DFT results

Task: estimate the r2SCAN meta-GGA result for hexagonal Ta5Ge3B (space group P63/mcm, hexagonal).
Answer: hyperbolic bandwidth 0.00 eV, chroma C* 4, lightness index L* 78, colour coordinate a* 0.00, b* component in CIE L*a*b* color space 4 and minimum plasma frequency over polarization directions 3.41 eV

Task: estimate the r2SCAN meta-GGA result for tetragonal Cu2SrSb2 (space group I4/mmm, tetragonal).
Answer: hyperbolic bandwidth 0.00 eV, chroma C* 2, lightness index L* 74.8, colour coordinate a* -1, b* component in CIE L*a*b* color space 2 and minimum plasma frequency over polarization directions 3.26 eV

Task: estimate the r2SCAN+rVV10 result for trigonal Ni2CaLiP2 (space group P-3m1, trigonal).
Answer: hyperbolic bandwidth 0.00 eV, chroma C* 14, lightness index L* 70, colour coordinate a* -2, b* component in CIE L*a*b* color space 14 and minimum plasma frequency over polarization directions 3.40 eV

Task: estimate the r2SCAN+rVV10 result for orthorhombic Sn2CuBa (space group Cmcm, orthorhombic).
Answer: hyperbolic bandwidth 0.00 eV, chroma C* 4, lightness index L* 75, colour coordinate a* 0.00, b* component in CIE L*a*b* color space 4 and minimum plasma frequency over polarization directions 2.65 eV

Q: What does r2SCAN meta-GGA give for tetragonal BiScCa (space group I4/mmm, tetragonal)?
A: The hyperbolic bandwidth is 0.09 eV, the chroma C* is 8, the lightness index L* is 66, the colour coordinate a* is -4, the b* component in CIE L*a*b* color space is -6 and the minimum plasma frequency over polarization directions is 1.01 eV.

Task: estimate the r2SCAN+rVV10 result for orthorhombic SnInSb (space group Pnma, orthorhombic).
Answer: hyperbolic bandwidth 0.00 eV, chroma C* 0.0, lightness index L* 92.1, colour coordinate a* 0.00, b* component in CIE L*a*b* color space 0.0 and minimum plasma frequency over polarization directions 5.66 eV

Task: estimate the r2SCAN meta-GGA result for rhombohedral Th2SI2 (space group R-3m, rhombohedral).
Answer: hyperbolic bandwidth 0.72 eV, chroma C* 7, lightness index L* 61, colour coordinate a* 6, b* component in CIE L*a*b* color space 3 and minimum plasma frequency over polarization directions 0.47 eV

Q: What does r2SCAN meta-GGA give for trigonal In2BaGe2 (space group P-3m1, trigonal)?
A: The hyperbolic bandwidth is 0.00 eV, the chroma C* is 6, the lightness index L* is 74.7, the colour coordinate a* is 0.00, the b* component in CIE L*a*b* color space is -6 and the minimum plasma frequency over polarization directions is 1.15 eV.